Computed values

## Zr6C2O (P42/mnm), on the lattice of Ti6C2O
DFT-r2SCAN results
DOS within ~0.4 eV of E_F: 0.469 states/eV per atom

## V6Ru7 (R-3m), +1.5% uniaxial strain along [0001]
DFT-PBEsol results
DOS within ~0.4 eV of E_F: 1.044 states/eV per atom
elastic strain energy: 2.505 meV per atom
axial stress under uniaxial loading (tensile positive): 4.677 GPa

## TaPtSe4 (C2/c)
HSE06+D3(BJ) results
remark: doubtful: the cell's symmetry or starting geometry may have kept it from a lower structure
DOS within ~0.4 eV of E_F: 0.331 states/eV per atom

## AgCuHgGeTe4 (P1)
N12 results
DOS within ~0.4 eV of E_F: 0.277 states/eV per atom

## Ti2Rh2Co2ZnAl (P-4m2)
WC results
DOS within ~0.4 eV of E_F: 0.613 states/eV per atom

## YbFe2Ge2 (I4/mmm), no spin
DFT-HSE06 results
DOS within ~0.4 eV of E_F: 0.678 states/eV per atom
relative energy vs. the run started from ferromagnetic order: 1475 meV per Fe atom

## orthorhombic Cu3Ge
BEEF-vdW results
DOS within ~0.4 eV of E_F: 0.267 states/eV per atom

## In5AuSb6 (C222)
DFT-r2SCAN results
DOS within ~0.4 eV of E_F: 0.380 states/eV per atom

## NbTa3C2 (C2/m), +1.5% biaxial strain in the (001) plane
DFT-r2SCAN results
DOS within ~0.4 eV of E_F: 0.273 states/eV per atom
elastic strain energy: 9.360 meV per atom
average in-plane normal stress (+ tensile, − compressive): 7.141 GPa

## Ta5VPt2 (P-4m2), spins alternating (001) planes
TM results
DOS within ~0.4 eV of E_F: 1.010 states/eV per atom
maximum local spin moment: 0.479 μ_B

## Ga2CrTeO8 (Cmmm)
LDA+SOC results
DOS within ~0.4 eV of E_F: 0.206 states/eV per atom
maximum local spin moment: 1.935 μ_B
maximum on-site orbital magnetic moment (absolute value): 0.021 μ_B

## HfNb2MoS8 (Imm2)
GFN1-xTB (tight binding) results
DOS within ~0.4 eV of E_F: 0.712 states/eV per atom

## NbW2Al (I4/mmm)
DFT-PBEsol results
DOS within ~0.4 eV of E_F: 0.875 states/eV per atom

## Ti8Ir3Cu5 (P4mm), on the lattice of Ti8Co3Cu5
DFT-PBEsol results
DOS within ~0.4 eV of E_F: 0.802 states/eV per atom

## Cu2Al9 (P21/c)
DFT-PBEsol results
DOS within ~0.4 eV of E_F: 0.345 states/eV per atom

## Bi2Sn3Sb6 (R3m)
vdW-DF-cx results
DOS within ~0.4 eV of E_F: 0.385 states/eV per atom

## RbRaF6 (Pm-3)
DFT-r2SCAN results
remark: doubtful: the cells may differ in a second way, such as a distortion that only some of them made, so their differences needn't come from the stated change
DOS within ~0.4 eV of E_F: 0.940 states/eV per atom

## AlTeS (P21/c), on the lattice of InTeS
revTPSS results
DOS within ~0.4 eV of E_F: 0.177 states/eV per atom

## V4SeTe7 (P3m1)
rev-vdW-DF2 results
DOS within ~0.4 eV of E_F: 0.588 states/eV per atom
spin polarization around the Fermi energy: -18.01 %
maximum local spin moment: 0.874 μ_B

## Mn3Si4 (I4/mmm), no spin
DFT (LDA) results
DOS within ~0.4 eV of E_F: 0.642 states/eV per atom

## Y2NiGe3 (P6/mmm), +3% biaxial strain in the (11-20) plane, other dimensions held
DFT-r2SCAN results
DOS within ~0.4 eV of E_F: 0.369 states/eV per atom
elastic strain energy: 22.30 meV per atom
average in-plane normal stress (+ tensile, − compressive): 5.863 GPa

## CoFe3N4 (Fmm2)
DFT-r2SCAN results
DOS within ~0.4 eV of E_F: 0.530 states/eV per atom
E − E(Pc ordering): -0.028 meV per atom

## Fe3CoPtNi7 (Pmmm), +1% biaxial strain in the (001) plane
DFT-r2SCAN results
DOS within ~0.4 eV of E_F: 0.567 states/eV per atom
spin polarization around the Fermi energy: -50.76 %
maximum local spin moment: 3.146 μ_B

## AgSb2Br12 (P-1), +1.2% biaxial strain in the (001) plane
DFT (LDA) results
DOS within ~0.4 eV of E_F: 0.579 states/eV per atom